DFT results

At the r²SCAN level, a (1 0 0)-oriented orthorhombic In6ScY5 surface in #71 (top layer In6ScY5, then In6ScY5) shows a direction-averaged surface stress (tensile positive) of 1.6 N/m.
At the r²SCAN level, a (10-10)-oriented rhombohedral Zr6CO surface in #155 (top layer Zr6CO, then Zr6CO) shows a direction-averaged surface stress (tensile positive) of 1.8 N/m.
According to r²SCAN, a (0 0 1)-oriented tetragonal AlZn2CuSe4 surface in #121 (top layer a half-occupied layer of Zn, then 2 Se) has a direction-averaged surface stress (tensile positive) of -0.1 N/m.
At the r²SCAN level, a (2 0 1)-oriented orthorhombic Sc4SeS3 surface in #65 (top layer Sc, then Sc2SeS3) shows a direction-averaged surface stress (tensile positive) of 2.2 N/m.